DFT results

Q: What does MACE-MPA-0 (machine-learned potential) give for double perovskite MgLa2PtO6?
A: The lowest optical-branch frequency at the BZ center (negative for an imaginary mode) is 74.25 cm-1.

Task: estimate the GGA-PBEsol result for rhombohedral Fe3AlGe in R-3m, #166.
Answer: lowest optical-branch frequency at the BZ center (negative for an imaginary mode) 135.7 cm-1

Q: What does PET-OMAD-S (machine-learned potential) give for tetragonal SrGaN in P4/nmm, #129?
A: The lowest optical-branch frequency at the BZ center (negative for an imaginary mode) is 72.00 cm-1.

Q: What does PET-OMat-S (machine-learned potential) give for rhombohedral AuSn2Sb in R-3m, #166?
A: The lowest optical-branch frequency at the BZ center (negative for an imaginary mode) is 76.61 cm-1.

Task: estimate the SevenNet-0 (machine-learned potential) result for monoclinic PdAu3Al in C2/m, #12.
Answer: lowest optical-branch frequency at the BZ center (negative for an imaginary mode) 30.23 cm-1

Task: estimate the PET-OMat-S (machine-learned potential) result for tetragonal Sr2CaBN3 in P4/mmm, #123.
Answer: lowest optical-branch frequency at the BZ center (negative for an imaginary mode) 35.24 cm-1

Task: estimate the GGA-PBEsol result for cubic TaNbWRu in F-43m, #216.
Answer: lowest optical-branch frequency at the BZ center (negative for an imaginary mode) 170.0 cm-1

Task: estimate the SevenNet-0 (machine-learned potential) result for hexagonal Hf3RhCo2Al3 in P-62m, #189.
Answer: lowest optical-branch frequency at the BZ center (negative for an imaginary mode) 60.22 cm-1

Q: What does MACE-MPA-0 (machine-learned potential) give for Ca2O2Cl3 in C2/m (remark: doubtful: it relaxed to a cell whose proportions differ from the given one's by over 8%)?
A: The lowest optical-branch frequency at the BZ center (negative for an imaginary mode) is 77.76 cm-1.

Q: What does MACE-MPA-0 (machine-learned potential) give for orthorhombic Cu2SiSeTe2 in Cmc21, #36?
A: The lowest optical-branch frequency at the BZ center (negative for an imaginary mode) is 42.04 cm-1.

Q: What does EAM (force field) give for tetragonal Ti4FePd3 in P4/mmm, #123?
A: The lowest optical-branch frequency at the BZ center (negative for an imaginary mode) is 60.38 cm-1.

Q: What does GGA-PBEsol give for trigonal Ta3Cu2Al3 in P3m1, #156?
A: The lowest optical-branch frequency at the BZ center (negative for an imaginary mode) is 89.19 cm-1.

Task: estimate the MACE-MPA-0+D3(BJ) (machine-learned potential) result for InGaAl2O6 in C2/c.
Answer: lowest optical-branch frequency at the BZ center (negative for an imaginary mode) 55.79 cm-1

Task: estimate the PET-OMat-S (machine-learned potential) result for monoclinic SrAu2Sn2 in P21/m, #11.
Answer: lowest optical-branch frequency at the BZ center (negative for an imaginary mode) 25.24 cm-1

Q: What does GGA-PBEsol give for La2GaTe in Cmcm?
A: The lowest optical-branch frequency at the BZ center (negative for an imaginary mode) is 34.10 cm-1.

Q: What does GGA-PBEsol give for trigonal TiSi2C3 in P3m1, #156?
A: The lowest optical-branch frequency at the BZ center (negative for an imaginary mode) is 128.5 cm-1.